We ran GW (G₀W₀@PBE) on Ca2SbI [P3m1] and found that its theoretical energy band gap is 2.70 eV.
When C4H4N8 [P21/c] is calculated with PBEsol+D3(BJ), the theoretical energy band gap is 2.28 eV.
We ran DFT-LDA on SnCdSeTe [P21/m] and found that its theoretical energy band gap is 0.00 eV.
We ran mBEEF on Ba3Sn2O7 [Cmmm] (-0.8% biaxial strain in the (100) plane) and found that its theoretical energy band gap is 2.58 eV.
When TaRu7 [Fm-3m] is calculated with mBEEF, the theoretical energy band gap is 0.00 eV.
We ran HSE12s on TaTiNbW4Cr [R-3m] (R-3m order with 0% unlike pairs) and found that its theoretical energy band gap is 0.00 eV.
We ran GGA-PBEsol on SrSn3Ti4O12 [Amm2] and found that its theoretical energy band gap is 1.17 eV.
When Bi2LaAlO6 [R3] is calculated with DD-RSH-CAM, the theoretical energy band gap is 4.59 eV.